Calculated properties

Formula  System  Functional  Remark  Result
amorphous InGaZnO_x (In/Ga/Zn molar ratio 1/2/1)  Ga atom (bonded to 5 O at 1.85 to 2.22 Å), pristine, quenched model 5  r2SCAN  such values missed their lab check; a learned potential made the glass  nuclear quadrupole coupling constant C_Q of ⁷¹Ga 16.3 MHz; quadrupole asymmetry parameter η 0.41
amorphous-phase Ga₂O₃  Ga atom (bonded to 5 O at 1.89 to 2.02 Å) (the higher in coupling of 2 such), pristine, quenched model 5  r2SCAN  such values missed their lab check; a learned potential made the glass  nuclear quadrupole coupling constant C_Q of ⁷¹Ga 16.1 MHz; quadrupole asymmetry parameter η 0.25
amorphous In-Ga-O with In:Ga = 1:5  Ga atom (bonded to 5 O; 3.38 Å from the defect) at interstitial H (charge -1; as a hydroxyl; nearest metals Ga at 2.3 Å, Ga at 2.7 Å, Ga at 2.7 Å, Ga at 2.7 Å and In at 2.8 Å)  r2SCAN  such values missed their lab check; a learned potential made the glass; metals trap two of the electrons, and in HSE06 such forms are almost never as stable as charge +1; includes a lasting rearrangement of the glass  nuclear quadrupole coupling constant C_Q of ⁷¹Ga 12.9 MHz; quadrupole asymmetry parameter η 0.84
amorphous InGaZnO4 of low density (5.24 g/cm³)  Ga atom (bonded to 4 O; 3.41 Å from the defect) at an O vacancy with one H 2.6 Å away (charge -1; as H on metal; the missing O was bonded to 2 In and 2 Zn; the metals nearest to the vacant site are In at 1.6 Å, In at 2.0 Å, Zn at 2.2 Å, Zn at 2.3 Å and Ga at 3.4 Å)  LAK on r2SCAN geometries  such values missed their lab check; a learned potential made the glass; metals trap two of the electrons, and in HSE06 such forms are almost never as stable as charge +1  nuclear quadrupole coupling constant C_Q of ⁷¹Ga 23.8 MHz
amorphous InGaZnO_x (In/Ga/Zn molar ratio 1/4/1)  Ga atom (bonded to 4 O; 2.60 Å from the defect) at interstitial H (charge -1; as a hydroxyl; nearest metals Ga at 2.3 Å, Zn at 2.6 Å, Ga at 2.6 Å, In at 2.8 Å and Zn at 2.9 Å)  HSE06 on r2SCAN geometries  such values missed their lab check; a learned potential made the glass; metals trap two of the electrons, and in HSE06 such forms are almost never as stable as charge +1; includes a lasting rearrangement of the glass  nuclear quadrupole coupling constant C_Q of ⁷¹Ga -21.1 MHz
amorphous In-Ga-Zn oxide (In:Ga:Zn = 3:1:1)  Ga atom (bonded to 5 O; 3.36 Å from the defect) at an O vacancy holding one H (charge +1; as H on metal; the missing O was bonded to 3 In; nearest metals In at 2.0 Å, In at 2.1 Å, In at 2.3 Å, Zn at 2.8 Å and Ga at 3.3 Å)  LAK on r2SCAN geometries  such values missed their lab check; a learned potential made the glass; includes a lasting rearrangement of the glass  nuclear quadrupole coupling constant C_Q of ⁷¹Ga 10.7 MHz
amorphous In-Ga oxide (In:Ga = 2:1)  Ga atom (bonded to 5 O; to 6 O without the defect; 1.90 Å from the defect) at an O vacancy (charge 0; the missing O was bonded to 2 In and 1 Ga; nearest metals In at 1.7 Å, Ga at 1.9 Å, In at 2.4 Å, In at 3.4 Å and In at 3.4 Å)  HSE06 on r2SCAN geometries  such values missed their lab check; a learned potential made the glass; it may ionize in a larger cell  nuclear quadrupole coupling constant C_Q of ⁷¹Ga -8.5 MHz
amorphous In-Ga-Zn oxide (In:Ga:Zn = 1:3:2)  Ga atom (bonded to 4 O; 3.38 Å from the defect) at an O vacancy with one H 2.6 Å away (charge -1; as H on metal; the missing O was bonded to 1 Ga and 3 Zn; the metals nearest to the vacant site are Ga at 1.5 Å, Zn at 1.7 Å, Zn at 1.8 Å, Zn at 3.0 Å and Ga at 3.3 Å)  HSE06 on r2SCAN geometries  such values missed their lab check; a learned potential made the glass; metals trap two of the electrons, and in HSE06 such forms are almost never as stable as charge +1  nuclear quadrupole coupling constant C_Q of ⁷¹Ga -23.3 MHz